According to HSE06 on r2SCAN geometries, an O atom (bonded to 2 In and 1 Ga; 3.12 Å from the defect) at an O vacancy (charge 0; the missing O was bonded to 2 In, 1 Ga and 1 Zn; nearest metals Zn at 1.8 Å, In at 1.9 Å, In at 2.7 Å, Ga at 3.3 Å and Ga at 3.5 Å) in amorphous InGaZnO4 (cooled at 270 K/ps) (remark: such values missed their lab check; a learned potential made the glass; includes a lasting rearrangement of the glass) has a ¹⁷O quadrupole coupling C_Q (eQV_zz/h) of 6.48 MHz.

At the LAK on r2SCAN geometries level, an O atom (bonded to 2 In and 2 Zn at 1.97 to 2.23 Å) in amorphous 2:1:3 indium-gallium-zinc oxide (defect-free, melt-quenched sample 2) (remark: such values missed their lab check; a learned potential made the glass) shows a ¹⁷O quadrupole coupling C_Q (eQV_zz/h) of 5.29 MHz.

According to HSE06 on r2SCAN geometries, an O atom (neighbours Ga at 1.80 Å (which has 4 O), Zn at 1.96 Å (4 O), In at 2.16 Å (5 O); 2.72 Å from the defect) at interstitial H (charge -1; as H on metal; nearest metals Zn at 1.6 Å, Zn at 1.9 Å, Zn at 2.6 Å, Zn at 2.8 Å and Zn at 2.9 Å) in amorphous 1:1:4 indium-gallium-zinc oxide (remark: such values missed their lab check; a learned potential made the glass; usually not the lowest form at this charge; includes a lasting rearrangement of the glass) has a ¹⁷O quadrupole coupling C_Q (eQV_zz/h) of 4.82 MHz and a η$_Q$ of 0.46.

At the LAK on r2SCAN geometries level, an O atom (bonded to 2 In and 2 Zn at 1.96 to 2.14 Å) in amorphous 3:1:2 indium-gallium-zinc oxide (defect-free, melt-quenched sample 5) (remark: such values missed their lab check; a learned potential made the glass) shows a ¹⁷O quadrupole coupling C_Q (eQV_zz/h) of -2.13 MHz.

At the r²SCAN level, an O atom (bonded to 1 In and 2 Zn; 2.73 Å from the defect) at interstitial H (charge -1; as H on metal; nearest metals Ga at 1.6 Å, Zn at 2.1 Å, Ga at 2.6 Å, Zn at 2.7 Å and Ga at 3.1 Å) in amorphous 1:1:2 indium-gallium-zinc oxide (remark: such values missed their lab check; a learned potential made the glass; usually not the lowest form at this charge) shows a ¹⁷O quadrupole coupling C_Q (eQV_zz/h) of 5.18 MHz and a η$_Q$ of 0.77.

According to LAK on r2SCAN geometries, an O atom (bonded to 3 In; to 4 In without the defect; 2.96 Å from the defect) at interstitial H (charge -1; as a hydroxyl; nearest metals In at 2.6 Å, In at 2.6 Å, Ga at 2.6 Å, In at 3.0 Å and In at 3.1 Å) in amorphous 2:1:1 indium-gallium-zinc oxide (remark: such values missed their lab check; a learned potential made the glass; it may ionize in a larger cell; metals trap two of the electrons, and in HSE06 such forms are almost never as stable as charge +1; includes a lasting rearrangement of the glass) has a ¹⁷O quadrupole coupling C_Q (eQV_zz/h) of 4.23 MHz.

At the r²SCAN level, an O atom (bonded to 3 Zn at 1.83 to 1.95 Å) in amorphous Ga-Zn mixed oxide with a molar Ga-to-Zn ratio of 1:5 (defect-free, melt-quenched sample 1) (remark: such values missed their lab check; a learned potential made the glass) shows a ¹⁷O quadrupole coupling C_Q (eQV_zz/h) of 6.36 MHz and a η$_Q$ of 0.23.

According to HSE06 on r2SCAN geometries, an O atom (bonded to 1 In and 2 Ga; 3.30 Å from the defect) at an O vacancy (charge +2; the missing O was bonded to 4 In; nearest metals In at 2.1 Å, In at 2.2 Å, In at 2.5 Å, In at 2.7 Å and Ga at 3.7 Å) in amorphous In-Ga mixed oxide with a molar In-to-Ga ratio of 1:1 (remark: such values missed their lab check; a learned potential made the glass) has a ¹⁷O quadrupole coupling C_Q (eQV_zz/h) of 6.57 MHz.

At the r²SCAN level, an O atom (bonded to 4 In; 2.87 Å from the defect) at an O vacancy holding one H (charge +1; as H on metal; the missing O was bonded to 3 In; nearest metals In at 1.6 Å, In at 2.2 Å, In at 2.4 Å, In at 3.1 Å and In at 3.8 Å) in In$_2$O$_3$ with an amorphous structure (remark: such values missed their lab check; a learned potential made the glass; includes a lasting rearrangement of the glass) shows a ¹⁷O quadrupole coupling C_Q (eQV_zz/h) of 1.03 MHz and a η$_Q$ of 0.43.

At the r²SCAN level, an O atom (of a hydroxyl; neighbours Zn at 2.11 Å (which has 5 O), In at 2.19 Å (6 O), In at 2.40 Å (6 O); H at 0.972 Å; 0.97 Å from the defect) at interstitial H (charge -1; as a hydroxyl; nearest metals Zn at 2.2 Å, Zn at 2.4 Å, In at 2.6 Å, In at 2.6 Å and In at 2.7 Å) in amorphous In-Zn oxide (In:Zn = 1:1) (remark: such values missed their lab check; a learned potential made the glass; metals trap two of the electrons, and in HSE06 such forms are almost never as stable as charge +1; includes a lasting rearrangement of the glass) shows a ¹⁷O quadrupole coupling C_Q (eQV_zz/h) of -5.67 MHz and a η$_Q$ of 0.33.

According to HSE06 on r2SCAN geometries, an O atom (neighbours Ga at 1.86 Å (which has 4 O), Ga at 2.06 Å (4 O), In at 2.18 Å (6 O), In at 2.33 Å (6 O); 2.35 Å from the defect) at an O vacancy (charge 0; the missing O was bonded to 1 In and 2 Ga; nearest metals Ga at 1.6 Å, In at 1.7 Å, Ga at 2.4 Å, Zn at 2.6 Å and In at 3.4 Å) in amorphous 3:1:1 indium-gallium-zinc oxide (remark: such values missed their lab check; a learned potential made the glass) has a ¹⁷O quadrupole coupling C_Q (eQV_zz/h) of -2.25 MHz and a η$_Q$ of 0.53.

According to r²SCAN, an O atom (bonded to 1 In and 3 Zn at 1.93 to 2.26 Å) in amorphous In-Zn oxide (In:Zn = 1:5) (defect-free, quenched sample 1) (remark: such values missed their lab check; a learned potential made the glass; the sign means little, as η is near 1) has a ¹⁷O quadrupole coupling C_Q (eQV_zz/h) of -0.78 MHz and a η$_Q$ of 0.97.

At the LAK on r2SCAN geometries level, an O atom (bonded to 3 Ga at 1.87 to 2.15 Å) in Ga$_2$O$_3$ with an amorphous structure (defect-free, melt-quenched sample 2) (remark: such values missed their lab check; a learned potential made the glass) shows a ¹⁷O quadrupole coupling C_Q (eQV_zz/h) of 4.72 MHz.

According to r²SCAN, an O atom (bonded to 2 Ga; to 3 Ga without the defect; 3.10 Å from the defect) at an O vacancy (charge +2; the missing O was bonded to 2 Ga and 1 Zn; nearest metals Zn at 2.1 Å, Ga at 2.7 Å, Ga at 2.9 Å, Ga at 3.3 Å and Ga at 3.3 Å) in amorphous 1:2:1 indium-gallium-zinc oxide (remark: such values missed their lab check; a learned potential made the glass; includes a lasting rearrangement of the glass) has a ¹⁷O quadrupole coupling C_Q (eQV_zz/h) of -4.48 MHz and a η$_Q$ of 0.81.

At the r²SCAN level, an O atom (bonded to 3 In and 1 Zn at 1.98 to 2.27 Å) in amorphous 2:2:1 indium-gallium-zinc oxide (defect-free, melt-quenched sample 5) (remark: such values missed their lab check; a learned potential made the glass) shows a ¹⁷O quadrupole coupling C_Q (eQV_zz/h) of 1.18 MHz and a η$_Q$ of 0.31.

According to LAK on r2SCAN geometries, an O atom (bonded to 2 Ga and 1 Zn; 2.36 Å from the defect) at an O vacancy holding one H (charge -1; as H on metal; the missing O was bonded to 3 Ga; nearest metals Ga at 1.5 Å, Ga at 1.6 Å, Ga at 2.1 Å, Ga at 2.7 Å and Ga at 3.4 Å) in amorphous 1:4:1 indium-gallium-zinc oxide (remark: such values missed their lab check; a learned potential made the glass; metals trap two of the electrons, and in HSE06 such forms are almost never as stable as charge +1) has a ¹⁷O quadrupole coupling C_Q (eQV_zz/h) of 4.66 MHz.

At the LAK on r2SCAN geometries level, an O atom (bonded to 4 In at 2.10 to 2.31 Å) (the lower in coupling of 2 such) in amorphous In-Ga mixed oxide with a molar In-to-Ga ratio of 3:1 (defect-free, melt-quenched sample 4) (remark: such values missed their lab check; a learned potential made the glass) shows a ¹⁷O quadrupole coupling C_Q (eQV_zz/h) of -2.11 MHz.

According to LAK on r2SCAN geometries, an O atom (bonded to 2 In and 1 Ga at 1.84 to 2.07 Å) in amorphous 4:1:1 indium-gallium-zinc oxide (defect-free, melt-quenched sample 2) (remark: such values missed their lab check; a learned potential made the glass) has a ¹⁷O quadrupole coupling C_Q (eQV_zz/h) of 5.01 MHz.

At the LAK on r2SCAN geometries level, an O atom (bonded to 3 In; to 3 In and 1 Ga without the defect; 2.63 Å from the defect) at an O vacancy holding one H (charge -1; as H on metal; the missing O was bonded to 2 In and 2 Zn; nearest metals In at 2.2 Å, In at 2.2 Å, Zn at 2.5 Å, Zn at 2.9 Å and Zn at 3.0 Å) in amorphous 2:1:2 indium-gallium-zinc oxide (remark: such values missed their lab check; a learned potential made the glass; it may ionize in a larger cell; metals trap two of the electrons, and in HSE06 such forms are almost never as stable as charge +1; includes a lasting rearrangement of the glass; the sign means little, as η is near 1) shows a ¹⁷O quadrupole coupling C_Q (eQV_zz/h) of -2.94 MHz.

At the HSE06 on r2SCAN geometries level, an O atom (bonded to 3 In and 1 Ga; 3.04 Å from the defect) at interstitial H (charge -1; as a hydroxyl; nearest metals In at 2.3 Å, In at 2.5 Å, Zn at 2.5 Å, In at 2.6 Å and In at 2.8 Å) in amorphous 4:2:3 indium-gallium-zinc oxide (remark: such values missed their lab check; a learned potential made the glass; metals trap two of the electrons, and in HSE06 such forms are almost never as stable as charge +1) shows a ¹⁷O quadrupole coupling C_Q (eQV_zz/h) of -1.87 MHz.

According to HSE06 on r2SCAN geometries, an O atom (bonded to 3 Ga; 3.78 Å from the defect) at interstitial H (charge +1; as a hydroxyl; nearest metals Ga at 2.4 Å, Ga at 2.4 Å, Ga at 2.7 Å, Ga at 2.8 Å and Ga at 3.0 Å) in amorphous In-Ga mixed oxide with a molar In-to-Ga ratio of 1:2 (remark: such values missed their lab check; a learned potential made the glass; includes a lasting rearrangement of the glass) has a ¹⁷O quadrupole coupling C_Q (eQV_zz/h) of 5.78 MHz.

According to r²SCAN, an O atom (bonded to 1 In and 3 Zn; 3.96 Å from the defect) at an O vacancy (charge +2; the missing O was bonded to 1 In and 3 Ga; nearest metals Ga at 2.2 Å, In at 2.3 Å, Ga at 2.5 Å, Ga at 2.6 Å and Ga at 3.0 Å) in amorphous 1:3:2 indium-gallium-zinc oxide (remark: such values missed their lab check; a learned potential made the glass) has a ¹⁷O quadrupole coupling C_Q (eQV_zz/h) of 1.59 MHz and a η$_Q$ of 0.22.

At the HSE06 on r2SCAN geometries level, an O atom (bonded to 2 Ga and 1 Zn at 1.82 to 2.06 Å) in amorphous In-Ga-Zn oxide (In:Ga:Zn = 1:3:6) (defect-free, quenched sample 3) (remark: such values missed their lab check; a learned potential made the glass) shows a ¹⁷O quadrupole coupling C_Q (eQV_zz/h) of 4.75 MHz.

According to HSE06 on r2SCAN geometries, an O atom (bonded to 2 In and 1 Ga; 2.86 Å from the defect) at interstitial H (charge -1; as H on metal; nearest metals Ga at 1.8 Å, In at 1.8 Å, In at 2.9 Å, Ga at 3.0 Å and Ga at 3.3 Å) in amorphous In-Ga mixed oxide with a molar In-to-Ga ratio of 2:1 (remark: such values missed their lab check; a learned potential made the glass; usually not the lowest form at this charge) has a ¹⁷O quadrupole coupling C_Q (eQV_zz/h) of 4.92 MHz.